Calculated properties

Within HSE06, a N substitutional on S complexed with a Re substitutional on Mo (N_S–Re_Mo) in 2H-molybdenum disulfide (P63/mmc) is found to have a defect magnetic moment μ in the q = 0 state of 0 μ_B.
Within HSE06, a Hf substitutional on Al complexed with a Hf substitutional on Al (Hf_Al–Hf_Al) in theta-alumina (remark: the host may rearrange around Hf_Al–Hf_Al(-2)) is found to have a defect magnetic moment μ in the q = -2 state of 0 μ_B.